monoclinic Sc2Br3Cl in C2/m, no. 12
functional: r²SCAN+rVV10
E_form: -1.89 eV atom⁻¹

C8H15ClN4O3 in P-1
functional: r²SCAN with spin–orbit coupling
valence-band spin splitting: 0.00 meV
spin-splitting parameter α of the valence band: 0.00 eV Å
conduction-band spin splitting: 0.00 meV
conduction-band spin-splitting coefficient α: 0.00 eV Å